Calculated properties

1. SiSeS (space group P21/c): r²SCAN+D4 E_exf 11.6 meV Å⁻², non-dispersion part of the exfoliation energy 2.59 meV Å⁻²